Relaxed structures from a DFT study of the reaction Ru(CH2CHCH2)2(cod)* → Ru(CH2CHCH2)(CH2CCH2)(cod)* + H* on Ru(0001) precovered with 10.1 H per nm²

They can include metastable forms and reference structures, such as a clean host or a free molecule. Learned potentials proposed many of the starting structures, and made any amorphous part.

A slab (H16Ru100), relaxed in rev-vdW-DF2 with the first 50 atoms held:
116
Lattice="13.5531 0 0 -6.7765 11.7373 0 0 0 27.5" pbc="T T F"
Ru 0 1.565 6
Ru 2.711 1.565 6
Ru 5.421 1.565 6
Ru 8.132 1.565 6
Ru 10.842 1.565 6
Ru -1.355 3.912 6
Ru 1.355 3.912 6
Ru 4.066 3.912 6
Ru 6.777 3.912 6
Ru 9.487 3.912 6
Ru -2.711 6.26 6
Ru 0 6.26 6
Ru 2.711 6.26 6
Ru 5.421 6.26 6
Ru 8.132 6.26 6
Ru -4.066 8.607 6
Ru -1.355 8.607 6
Ru 1.355 8.607 6
Ru 4.066 8.607 6
Ru 6.776 8.607 6
Ru -5.421 10.955 6
Ru -2.711 10.955 6
Ru 0 10.955 6
Ru 2.711 10.955 6
Ru 5.421 10.955 6
Ru 1.355 0.782 8.138
Ru 4.066 0.782 8.138
Ru 6.777 0.782 8.138
Ru 9.487 0.782 8.138
Ru 12.198 0.782 8.138
Ru 0 3.13 8.138
Ru 2.711 3.13 8.138
Ru 5.421 3.13 8.138
Ru 8.132 3.13 8.138
Ru 10.843 3.13 8.138
Ru -1.355 5.477 8.138
Ru 1.355 5.477 8.138
Ru 4.066 5.477 8.138
Ru 6.777 5.477 8.138
Ru 9.487 5.477 8.138
Ru -2.711 7.825 8.138
Ru 0 7.825 8.138
Ru 2.711 7.825 8.138
Ru 5.421 7.825 8.138
Ru 8.132 7.825 8.138
Ru -4.066 10.172 8.138
Ru -1.355 10.172 8.138
Ru 1.355 10.172 8.138
Ru 4.066 10.172 8.138
Ru 6.777 10.172 8.138
Ru 0.002 1.565 10.266
Ru 2.713 1.563 10.274
Ru 5.425 1.562 10.258
Ru 8.131 1.564 10.26
Ru 10.844 1.564 10.272
Ru -1.358 3.912 10.269
Ru 1.359 3.911 10.269
Ru 4.068 3.91 10.27
Ru 6.777 3.914 10.255
Ru 9.488 3.911 10.27
Ru -2.712 6.263 10.265
Ru 0 6.259 10.258
Ru 2.713 6.263 10.265
Ru 5.421 6.26 10.262
Ru 8.133 6.262 10.261
Ru -4.061 8.603 10.26
Ru -1.35 8.61 10.26
Ru 1.351 8.61 10.261
Ru 4.063 8.604 10.261
Ru 6.778 8.61 10.27
Ru -5.416 10.953 10.262
Ru -2.704 10.952 10.256
Ru 0.001 10.953 10.27
Ru 2.709 10.954 10.257
Ru 5.42 10.954 10.262
Ru 6.779 0.77 12.327
Ru -2.674 7.846 12.344
Ru 0.001 7.829 12.322
Ru 2.674 7.848 12.344
Ru -1.343 10.164 12.325
Ru 1.347 10.166 12.324
Ru 1.337 0.765 12.369
Ru 4.102 0.763 12.363
Ru 9.454 0.764 12.364
Ru 12.221 0.766 12.368
Ru 0.001 3.112 12.392
Ru 2.714 3.125 12.393
Ru 5.443 3.1 12.364
Ru 8.113 3.099 12.363
Ru 10.844 3.126 12.393
Ru -1.341 5.507 12.361
Ru 1.344 5.507 12.362
Ru 4.043 5.489 12.394
Ru 6.776 5.457 12.384
Ru 9.513 5.487 12.393
Ru 5.407 7.834 12.391
Ru 8.148 7.835 12.392
Ru -4.049 10.178 12.36
Ru 4.053 10.179 12.36
Ru 6.777 10.206 12.368
H -1.345 2.334 13.433
H 1.345 2.336 13.432
H 4.112 2.318 13.424
H 9.438 2.317 13.424
H -2.71 4.72 13.428
H 0.001 4.747 13.421
H 2.707 4.721 13.428
H 5.432 4.686 13.411
H 8.119 4.684 13.408
H 6.776 7.043 13.407
H -4.045 7.06 13.422
H 4.042 7.06 13.422
H -5.402 9.4 13.417
H 5.399 9.4 13.417
H -4.028 11.703 13.419
H 4.029 11.704 13.419
